Calculated properties

Compound & Space group & Method & Result \\
\hline
GaZnTlO$_4$ & #160 & r2SCAN & average QTAIM charge of Tl 1.63 e; average QTAIM charge of Zn 1.33 e; average QTAIM charge of Ga 1.96 e; average QTAIM charge of O -1.23 e \\
SbSeF & #156 & r²SCAN+rVV10 & average QTAIM charge of Sb 1.45 e; average QTAIM charge of Se -0.64 e; average QTAIM charge of F -0.81 e \\
AlPtGd & #62 & r2SCAN & average QTAIM charge of Gd 1.54 e; average QTAIM charge of Pt -3.00 e; average QTAIM charge of Al 1.47 e \\
Ni$_7$AsP$_2$ & #139 & r2SCAN & average QTAIM charge of Ni 0.14 e; average QTAIM charge of As -0.25 e; average QTAIM charge of P -0.37 e \\
Cr$_2$BaAsO$_{10}$ & #2 & r2SCAN & average QTAIM charge of Ba 1.74 e; average QTAIM charge of Cr 2.20 e; average QTAIM charge of As 2.82 e; average QTAIM charge of O -0.90 e \\
Sn$_2$MnTa$_6$ & #189 & r2SCAN & average QTAIM charge of Ta 0.54 e; average QTAIM charge of Mn -1.12 e; average QTAIM charge of Sn -1.07 e \\
Zr$_6$CN$_3$ & #146 & r2SCAN & average QTAIM charge of Zr 1.35 e; average QTAIM charge of C -2.26 e; average QTAIM charge of N -1.94 e \\
Sr2MgAu3Ge4 & P-4m2 & r2SCAN & average QTAIM charge of Sr 1.43 e; average QTAIM charge of Mg 1.55 e; average QTAIM charge of Au -1.01 e; average QTAIM charge of Ge -0.34 e \\